clean Ir(111), ordered monolayer of the carboxylic acid C12H25NO2 (R-COOH → RCOO* + ½ H2, R = 11-aminoundecyl), 3.93 × 10¹⁴ molecules/cm², 1 per cell / optB88-vdW on rev-vdW-DF2 geometries (remark: not checked against measurements; noisy by about 0.05 eV) / substrate workfunction (WF) before SAM deposition: 5.77 eV
clean Al(111), ordered monolayer of the phosphonic acid C6H7O3P (R-PO(OH)2 → RPO3* + H2, R = phenyl), 3.63 × 10¹⁴ molecules/cm², 1 per cell / optB88-vdW on rev-vdW-DF2 geometries (remark: not checked against measurements; noisy by about 0.05 eV) / substrate workfunction (WF) before SAM deposition: 4.22 eV